crystal	symmetry	system	functional	remark	result
CuBiF₄	Cmmm, orthorhombic	external pressure of 8 GPa	DFT-r2SCAN	doubtful	DOS within ~0.2 eV of EF 0.371 states/eV per atom
IrCoSi₄	R-3m, rhombohedral	-	DFT-PBE	-	DOS within ~0.2 eV of EF 0.360 states/eV per atom
2H-tantalum(IV) sulfide	-	external pressure of 3 GPa	optB88-vdW	-	DOS within ~0.2 eV of EF 0.764 states/eV per atom
HfZr2Nb2N5	R3m	-	optB86b-vdW	-	DOS within ~0.2 eV of EF 0.356 states/eV per atom
AuIn₂	Fm-3m, cubic	(001) in-plane biaxial strain of +1%, no out-of-plane cell relaxation	DFT (LDA)	-	DOS within ~0.2 eV of EF 0.345 states/eV per atom; Fermi velocity averaged over the Fermi surface 11.41 10⁵ m/s
Fe₂Co	Fmmm, orthorhombic	(010) in-plane biaxial strain of +1.5%	DFT-PBEsol	doubtful	DOS within ~0.2 eV of EF 0.772 states/eV per atom
Th₂Zn	I4/mcm, tetragonal	-	DFT-PBEsol	-	DOS within ~0.2 eV of EF 1.115 states/eV per atom; G_VRH 33.29 GPa; Young's modulus (Voigt–Reuss–Hill average) 87.10 GPa; elastic constant C11 109.4 GPa; elastic constant C12 56.85 GPa; elastic constant C13 60.35 GPa
TaVSe₂S₂	-	ultrathin sheet	DFT-PBEsol	-	DOS within ~0.2 eV of EF 0.531 states/eV per atom; DOS spin polarization near EF 13.28 %; maximum spin magnetic moment on a single atom 0.855 Bohr magnetons
Zn₂AlSi	Fm-3m, cubic	external pressure of 12 GPa	DFT (LDA)	doubtful	DOS within ~0.2 eV of EF 0.399 states/eV per atom; Fermi velocity averaged over the Fermi surface 10.88 10⁵ m/s
PtSn4-type IrSn₄	-	(001) in-plane biaxial strain of +0.75%	revPBE	-	DOS within ~0.2 eV of EF 0.384 states/eV per atom
TiVSi₄	Amm2, orthorhombic	(001) in-plane biaxial strain of +1.2%	DFT-PBEsol	-	DOS within ~0.2 eV of EF 0.518 states/eV per atom; total energy per atom referenced to zero strain 3.961 meV/atom; average of the two in-plane principal stresses (tension taken as positive) 4.049 GPa
Sr₂NbTiO₆	P4/mmm, tetragonal	(001) in-plane biaxial strain of +1%	DFT-r2SCAN	-	DOS within ~0.2 eV of EF 0.225 states/eV per atom; total energy per atom referenced to zero strain 2.803 meV/atom; average of the two in-plane principal stresses (tension taken as positive) 3.789 GPa